DFT results

Compound	Space group	Functional	Remark	Mixing enthalpy with respect to P4/nmm LaAgO and P4/nmm LuAgO [meV atom⁻¹]
orthorhombic LaLuAg2O2	Imma	MACE-MPA-0 (machine-learned potential)	doubtful: the cell and its end members may not have kept one structure	10.34
tetragonal LaLu3Ag4O4	I4mm	r2SCAN	doubtful: the cell and its end members may not have kept one structure	11.58
La3LuAg4O4	I4mm	rev-vdW-DF2	doubtful: it includes the strain energy of another functional's geometry	9.433